First-principles data

At the r²SCAN+rVV10 level, PtHfSe4 in P2/m shows a calculated energy gap of 0.23 eV.

At the DFT-PBE level, ordered Hf0.5Ti0.5S2 in I-4m2 (+1.5% biaxial strain in the (100) plane, other dimensions held) shows a strain energy per atom of 3.751 meV per atom and a mean biaxial stress (tension positive) of 1.723 GPa.